HSE06 hybrid DFT run on La2SiO5 in P21/c finished: minimum direct CB1–CB2 splitting near the CBM (HSE06, up to 5 eV) = 0.32 eV
HSE06 hybrid DFT run on Sr5Sn2As6 in Pbam, #55, carriers: electrons finished: minimum direct CB1–CB2 splitting near the CBM (HSE06, up to 5 eV) = 0.34 eV
HSE06 hybrid DFT run on Ba2Si5N8 in Pmn2_1, #31 finished: minimum direct CB1–CB2 splitting near the CBM (HSE06, up to 5 eV) = 0.12 eV
HSE06 hybrid DFT run on Mg2VN3 in Cmc2_1, #36 finished: minimum direct CB1–CB2 splitting near the CBM (HSE06, up to 5 eV) = 0.18 eV